Calculated properties

We ran r2SCAN+rVV10 on the band of the antisymmetric Hf-O stretch of O bonded to three Hf and Mo (mixed with the Hf-O stretch of O bonded to Hf and Mo; Mo-O stretch of O bonded to three Hf and Mo; one mode per cell) at the reacting site after the step O-H* + MoO2Cl2 → O-MoO2Cl* + HCl on hydroxylated m-HfO2(-111) surface (OH coverage: 2.3 nm⁻² terminal, 2.3 nm⁻² bridging) (cell area 1.3 nm²) (remark: the product may have lower forms) and found that its average length of the stretching bonds is 2.171 Å and its bond-parallel Cartesian force constant k_∥ between the two bonded atoms is 3.7 eV/Å².

When an O atom (bonded to 3 Ti of the surface) of reacted acetylacetone (enol) (split into C5H7O (on Ti), O (on Ti) and H (on Ti)) on uncovered (0001) face of titanium (adsorbed at an areal density of 0.84/nm²) is calculated with PBEsol ΔSCF on r2SCAN+rVV10 geometries (remark: its lab check passed, but had no case like this; other products may be lower), the binding energy of the O 1s photoemission line (zero at the Fermi level, calibrated using one measured line) is 530.42 eV.

When the band of the antisymmetric C-H stretch of CH3 bonded to C (6 modes per cell) at the reacting site after the step N-H* + Hf(NEtMe)4 → N-Hf(NEtMe)3* + HNEtMe on (NH2 + H)/Si(100)-(2×1) with one pair on every dimer and all pairs oriented alike along the row (cell area 1.2 nm²) is calculated with r2SCAN+rVV10 (remark: the product may have lower forms), the average length of the stretching bonds is 1.094 Å and the bond-parallel Cartesian force constant k_∥ between the two bonded atoms is 29.6 eV/Å².

When the SiI2N(CH3)2* → SiIN(CH3)2* + I* step on ZrSi2(021) with Si termination and axes c < a < b is calculated with RPBE//rev-vdW-DF2 (remark: no saddle was found on the path; the top lies below the separated reactants or products), the barrier along the proposed path, relative to the adsorbed reactant is -0.26 eV.

We ran DFT (r2SCAN) on monoclinic (P21/c) ZrO2 with Mg on 6.25% of the cation sites and Ta on 12.5% of the cation sites (stress-free, one quasi-random Zr26Ta4Mg2O64 cell) (remark: not checked against measurements) and found that its smallest pseudocubic lattice constant is 5.121 Å, its intermediate pseudocubic lattice parameter is 5.192 Å and its longest edge of the pseudocubic cell is 5.306 Å.

When niobium interstitial embedded in the layer of an unsupported 2H-MoS2 monolayer is calculated with rev-vdW-DF2, the equilibrium charge state at midgap is 0.00 e.

When the reaction Rh(Me-amd)(CO)2* + O* → Rh(Me-amd)(CO)* + CO2* on Rh(111) precovered with 10.2 O per nm² (1.57 nm² cell, Me-amd: N,N'-dimethylacetamidinate) is calculated with RPBE//rev-vdW-DF2 (remark: the barrier may be too high, as the path starts above the reactants' lowest state; the barrier may be too low, as DFT didn't follow the whole path; a lower path may have been missed; DFT didn't follow the whole path), the transition-state energy relative to the separately adsorbed reactants is 1.12 eV.

When an added rhodium atom in amorphous SiO2 of low density (charge state 0, ground-state site in each structural model, averaged over models) is calculated with HSE06 on r2SCAN geometries (remark: not checked against measurements; the glass is a bond-switching model), the solution energy relative to a free Rh atom is -0.97 eV.